At the HSEsol level, Mo2GaC MAX phase (P63/mmc) shows a computed band gap of 0.0 eV. When Mo2GaC (P63/mmc) is measured, the band gap is 0 eV (MAX phase, a metal, no gap).

According to HSE06, La$_{3}$YO$_{4}$F$_{4}$ (I4mm) has a computed band gap of 6.0 eV.

At the r2SCAN+SOC level, CuRh$_{2}$Pt (I4/mmm) shows a computed band gap of 0.0 eV.

At the MN15 level, NaCaSb (F$\bar{4}$3m) shows a computed band gap of 3.0 eV.

According to PBEsol, Ta$_{2}$O$_{5}$ (C2/m) (remark: doubtful: a label or description may not fit the structure that was computed) has a computed band gap of 3.1 eV. In experiments on Ta2O5 (phase not stated), the band gap is 3.9 eV.

According to DD-RSH-CAM, MgVAsO2F8 (Cm) (on the lattice of MgNbVO2F8) has a computed band gap of 8.0 eV.

According to HSE06, SnS (P63mc) (on the lattice of SnSe) has a computed band gap of 0.9 eV. In the lab, unstrained SnS (Pnma) shows a band gap of 1.06 eV (single crystal, 300 K, indirect, XPS and IPES).

At the DSH level, La$_{2}$O$_{3}$ (Pbcn) shows a computed band gap of 6.5 eV. When La2O3 (P-3m1) is measured, the band gap is 6.0 eV (indirect, approximate).